| formula | symmetry | case | method | V/N [A^3/atom] |
|---|---|---|---|---|
| MnFeCo4Ni2 | P3m1, No. 156 | ε_biax = +1% in the (0001) plane | PET-OMat-S (machine-learned potential) | 11.1 |
| W3ReS2Se6 | Pm, No. 6 | - | GFN1-xTB (tight binding) | 18.2 |
| KLiH2S2 | P-4m2, No. 115 | - | GGA-PBEsol | 19.4 |
| Hf3Zr4N7 | Immm, No. 71 | - | PET-MAD-S 1.6 (machine-learned potential) | 11.9 |